Compound  Symmetry  System  Theory  Remark  Result  observed
Mo4Co2C  Fd-3m  (111) surface  r2SCAN meta-GGA  -  r²SCAN adsorption energy of O -1.51 eV; r²SCAN adsorption energy of C 2.03 eV; E_ads(C) − E_ads(O) (r2SCAN) 3.54 eV  -
LaPdGe2  Cmcm  -  r2SCAN meta-GGA  -  modulus of elasticity in shear 43 GPa; Young modulus 112 GPa  -
GaAl3N4  Pm  -  a calculation of effective masses (r2SCAN on HSE06's structure, without spin-orbit coupling)  -  absolute CBM offset between spin channels 0.00 eV; splitting between the lowest and next conduction bands at the conduction band minimum 2.08 eV; smallest separation ΔE_min to the next band for near-edge hole states 0.00 eV; lowest hole effective mass in any crystal direction 1.08 m₀; hole effective mass in the heaviest direction 3.08 m₀; abs(E_v↑ − E_v↓) 0.00 eV  -
Li₂C₂O₄  P2₁/c  -  G0W0@r2SCAN  -  calculated direct QP gap (G₀W₀+SOC) 7.36 eV; calculated difference between the direct and fundamental band gaps (G0W0+SOC) 0.15 eV  -
Zn2InPN4  Pc  -  r2SCAN+rVV10  -  average volume per atom 11.5 Å³ per atom  -
Ba₅Bi₃O  I4/mcm  -  HSE06 hybrid DFT  without spin-orbit coupling  smallest HSE06 direct gap between the first and second conduction bands near the band edge (up to 5 eV) 0.01 eV  -
Ba₃SrCa₂W₂O₁₂  P1  -  r2SCAN meta-GGA  -  average volume per atom 14.6 Å³ per atom  -
Cd₃TeS₂(010)  Cmc2₁  -  r2SCAN meta-GGA  -  E_surf 0.34 J/m2  -
Fe₂Zn₅  R3̄m  -  r2SCAN meta-GGA  -  average volume per atom 13.7 Å³ per atom  -
PtGeSe  Pca2₁  -  r2SCANh  -  calculated smallest valence-to-conduction band separation at the same k-point 1.63 eV; calculated band gap in the presence of spin-orbit coupling 1.01 eV; calculated density 10.44 g cm⁻³; formation energy with respect to competing phases -193 meV per atom  density = 10.57 g/cm³ (X-ray density)
Ag₈InAl₇O₁₆  P3̄m1  -  HSE06 hybrid DFT  -  calculated band gap in the presence of spin-orbit coupling 2.64 eV; calculated density 6.42 g cm⁻³; formation energy with respect to competing phases 35 meV per atom  -
monoclinic ZnWO₄  -  neutral W monovacancy, W-rich  r2SCAN meta-GGA  -  E_f 13.97 eV  -
Sc₅Sn  Cmmm  -  r2SCAN meta-GGA  the magnetic order is undecided  highest magnetic moment on any atom 0.59 μB; spontaneous magnetization 0.23 T; magnitude of the spin polarisation of the Fermi-level density of states 35 %; energetic preference for ferromagnetism over the lowest-lying alternative ordering 1 meV per magnetic atom  -
La2Pd7Al12  P-6  -  r2SCAN meta-GGA  -  average volume per atom 17.2 Å³ per atom  -
Mg₂PtGe  P6₃/mmc  -  r2SCAN meta-GGA  -  average volume per atom 17.6 Å³ per atom  -
LaPdAs  P6₃/mmc  -  DFT (PBEsol)  -  average volume per atom 21.6 Å³ per atom  -
Ti₃MoB₄(012)  Pm  -  RPBE  -  RPBE adsorption energy of O -2.172 eV  -
PdAg₇  Fm3̄m  -  r2SCAN+rVV10  -  K_0 122 GPa  -
alpha-Bi₂Mo₃O₁₂  -  -  HSE06 hybrid DFT  -  total magnetic moment per atom 0.00 μB/atom  -
BaScO₃  Pm3̄m  -  HSE06 hybrid DFT  -  average volume per atom 14.6 Å³ per atom  -
Pb₂HgO₂I₂  C2/m  -  r2SCAN+rVV10  -  E_form -0.91 eV/atom  -
Ca₁₆Mg₇CuBi₁₆  P1  -  r2SCAN+rVV10  -  calculated density 5.75 g cm⁻³; formation energy with respect to competing phases 17 meV per atom; cohesive energy (E_coh) 3.19 eV/atom; N(E_F) 0.15 per eV per atom  -
RbLuO₂  R3̄m  gap: HSE06, wavelength: 589, thickness: 500  r2SCAN with independent particles and HSE06's gap  -  polarization-dependent absorption edge shift 0.05 eV; optical absorption coefficient α at 589 nm 0.00 per μm; maximum theoretical power conversion efficiency (PCE) of a solar absorber layer 500 nm thick 0.0 %; ε_∞ (IPA) 3.45; Abbe number 42.1  -
Ti₆SiC₄  Cmcm  -  r2SCAN meta-GGA  -  calculated density 4.66 g cm⁻³; formation energy with respect to competing phases 3 meV per atom; cohesive energy (E_coh) 6.70 eV/atom; N(E_F) 0.30 per eV per atom  -
AgHg₂InSe₄(010)  Cm  -  r2SCAN+rVV10  -  E_surf 0.34 J/m2  -
MnGa₃(NO₂)₄(NO₃)₁₆(101)  P1  -  r2SCAN+rVV10  perhaps lowered by a distortion  E_surf 0.26 J/m2  -
Ni₅Si₃  P6₃/mcm  -  r2SCAN meta-GGA  -  calculated density 7.05 g cm⁻³; formation energy with respect to competing phases 38 meV per atom; cohesive energy (E_coh) 5.14 eV/atom; N(E_F) 0.38 per eV per atom  -
Ba₃Fe₂O₆  I4/mmm  -  r2SCAN+U (on a learned potential's structures, which DFT didn't relax again where its forces were small, with any size correction from that potential's own relaxations)  here with no correction for the supercell's size  3D percolation barrier for interstitial H migration 1.638 eV  -
CrSnSbO₆  P4₂nm  -  HSE06 hybrid DFT  -  calculated smallest valence-to-conduction band separation at the same k-point 3.84 eV; calculated density 6.43 g cm⁻³; formation energy with respect to competing phases -4 meV per atom  -
Zr3Pd4Bi4  I-42m  -  r2SCAN meta-GGA  -  total magnetic moment per atom 0.00 μB/atom  -
ordered YTe₀.₈Se₀.₂  I4/m  -  r2SCAN+rVV10  -  E_form -1.64 eV/atom  -
La₂CdO₄  Fd3̄m  -  HSE06 hybrid DFT  -  calculated smallest valence-to-conduction band separation at the same k-point 3.60 eV; calculated band gap in the presence of spin-orbit coupling 3.33 eV; calculated density 5.95 g cm⁻³; formation energy with respect to competing phases 177 meV per atom  -